Calculated properties

Crystal	Space group	Functional	Result
CePdSn	Pnma, no. 62	r²SCAN	electron occupation of the 5s subshell per tin atom 1.3; mean energy of the filled tin 5s states measured from the Fermi level -7.43 eV; electron occupation of the 5p subshell per tin atom 2.8; mean energy of the filled tin 5p states measured from the Fermi level -2.19 eV
Th2PuO6	P-3m1, no. 164	r2SCAN shifted to the HSE06 gap	static refractive index n(0) 2.11; clamped-ion dielectric permittivity ε(∞) 4.44; refractive index n (λ = 589 nm) 2.15; long-wavelength refractive-index anisotropy 0.040; birefringence at a wavelength of 589 nm 0.053; reciprocal dispersive power 31
Sr2RhPd3Sb4	P-4m2, no. 115	r²SCAN	imaginary dielectric function ε_2 (interband only) at 0.5 eV 61; imaginary dielectric function ε_2 (interband only) at 0.75 eV 41; imaginary dielectric function ε_2 (interband only) at 1 eV 30; imaginary dielectric function ε_2 (interband only) at 1.25 eV 21; imaginary dielectric function ε_2 (interband only) at 1.5 eV 13; imaginary dielectric function ε_2 (interband only) at 2 eV 8.6
Ce2Mo2C3	C2/m	r²SCAN	resistivity × MFP, worst axis 28.9 ×10⁻¹⁶ Ω m²
RbCu2H3Se2O10	C2/m, no. 12	HSE	computed E_g^dir 4.24 eV
CaHf2Zr3N6	C2/m, no. 12	r²SCAN	imaginary dielectric function ε_2 (interband only) at 3 eV 1.8; imaginary dielectric function ε_2 (interband only) at 5 eV 4.3
La2Y2In	R-3m, no. 166	r²SCAN	NN Y–In separation 3.23 angstrom; NN La–In separation 3.46 angstrom
Ti5Nb	Amm2, no. 38	r²SCAN	atomic volume 17.6 Å3/atom